Calculated properties

Calculations on Sb on Zn's site in wurtzite ZnO (P63mc) (charge +2, 1 unpaired electron) with r2SCAN yield a Sb–O interatomic distance (4 closest O neighbours) of 2.01 Å and a spring constant along the Sb–O axis for each of the 4 nearest O atoms of 13.0 eV/Å².